Simulation summary

the AsGaInN (0 1 0) surface (space group Cm) (t_film = 5.5 Å) was studied in DFT-HSE06, where its electron affinity equals 4.09 eV.

A nanosheet of Ga2I6Sn (space group R3) (4-layer) was studied in DFT (LDA), where its electron affinity equals 4.09 eV.

the ordered Mg0.4Zn0.6S0.8Se0.2 (0 1 0) surface (space group Imm2) (t_film = 7.8 Å) was studied in BLYP, where its electron affinity equals 3.09 eV.

A nanosheet of titanium disulphide (space group P6_3mc) (1L) was studied in rVV10, where its electron affinity equals 5.84 eV.

Within rVV10, the (100) surface of YSc4N5 (space group C2/m) (18.6 Å film) is found to have an electron affinity of 3.73 eV.

A thin (001)-oriented layer of CsNaS2Zn (film thickness ~8 Å, plane indexed on the ordered lattice, O replacing the outermost S atoms) was studied in HSEsol, where its electron affinity equals 1.31 eV.

A Hf-on-Zr substitution (Hf_Zr) in a sheet of I2Se2Zr (25% Hf doping) was studied in DFT-HSE06, where its electron affinity equals 4.17 eV.

Within DFT-r2SCAN, the GaMgNO (1 0 0) surface (space group Pca2_1) (t_film = 5.6 Å) is found to have an electron affinity of 3.03 eV.

Within DFT-PBEsol, a neutral P-site vacancy (V_P) in a sheet of CaPS3 (40 atoms per supercell) (remark: doubtful) is found to have an electron affinity of 4.02 eV.

The (110) surface of SrAuBi (space group F-43m) (7.5 Å film) was studied in DFT (LDA), where its electron affinity equals 3.53 eV.

A nanosheet of platinum(IV) selenide (space group R-3m) (3-layer) was studied in HSEsol (remark: doubtful: this k-mesh is coarse for a metal), where its electron affinity equals 4.51 eV.

Within rVV10, a nanosheet of F8Ge2Zr (space group C2/m) (1L) is found to have an electron affinity of 2.57 eV.

Within HISS, the (110) surface of Mg2SeTe (space group I-42d) (4.4 Å film) is found to have an electron affinity of 2.87 eV.

Within DFT-HSE06, the CoH6KRb2 (1 1 0) surface (space group Fm-3m) (t_film = 5.9 Å) is found to have an electron affinity of 1.18 eV.

The (11-20) surface of BaSrPt (space group P3m1) (4.4 Å film) was studied in HSE03, where its electron affinity equals 2.33 eV.

Within DFT-PBEsol, the GaNiO3 (0 0 1) surface (space group R-3) (t_film = 8.8 Å) is found to have an electron affinity of 5.13 eV.

A nanosheet of Ga2Mg2S5 (space group P-3m1) (1L) was studied in DFT (LDA), where its electron affinity equals 4.22 eV.

the Cd2Cs2Po2S (0 1 0) surface (space group C2/m) (t_film = 7.1 Å) was studied in r2SCAN+rVV10, where its electron affinity equals 2.75 eV.

Within DFT-PBEsol, the ordered Cd0.5Zn0.5Se0.75Te0.25 (11-20) surface (space group R3m) (t_film = 10.5 Å) is found to have an electron affinity of 4.19 eV.

The (110) surface of cubic CaZrF6 (space group Fm-3m) (12.0 Å film) was studied in DFT-PBEsol, where its electron affinity equals 3.01 eV.

The (11-20) surface of KBiSSe (space group R3m) (4.2 Å film) was studied in DFT (LDA), where its electron affinity equals 2.58 eV.

Within DFT-PBEsol, the GeRhTe (1 0 0) surface (space group Pbca) (t_film = 9.5 Å) is found to have an electron affinity of 4.74 eV.

the titanium(IV) selenide (0 0 1) surface (space group Fd-3m) (t_film = 5.0 Å) was studied in vdW-DF3-opt2, where its electron affinity equals 5.30 eV.

The (101) surface of AuGaSe2 (space group P42/m) (17.6 Å film) was studied in DFT-r2SCAN, where its electron affinity equals 3.91 eV.

Within DFT-PBEsol, the ordered Mg0.2Cd0.8Te (11-20) surface (space group R3m) (t_film = 9.2 Å) is found to have an electron affinity of 3.78 eV.

Within TASK, a nanosheet of IrPS3Se (space group C2/m) (2-layer) is found to have an electron affinity of 3.93 eV.

Within DFT-PBEsol, the BaCa2P2 (10-11) surface (space group P-3m1) (t_film = 3.6 Å) is found to have an electron affinity of 1.85 eV.

In experiments on CuI (F-43m), the electron affinity is 2.1 eV. the zinc-blende copper monoiodide (1 1 0) surface (t_film = 8.4 Å) was studied in DFT-HSE06, where its electron affinity equals 2.56 eV.

the H4K2Mg (1 0 0) surface (space group I4/mmm) (t_film = 10.0 Å) was studied in r2SCAN+rVV10, where its electron affinity equals 0.62 eV.

The (11-20) surface of RaCd2P2 (space group P-3m1) (6.6 Å film) was studied in DFT-r2SCAN, where its electron affinity equals 3.08 eV.

A thin (100)-oriented layer of Br2HTl (film thickness ~7 Å, plane indexed on the ordered lattice, Cl replacing the outermost Br atoms) was studied in WC, where its electron affinity equals 3.34 eV.

The (110) surface of K2YO6I (space group Fm-3m) (11.6 Å film) was studied in DFT-HSE06, where its electron affinity equals 3.03 eV.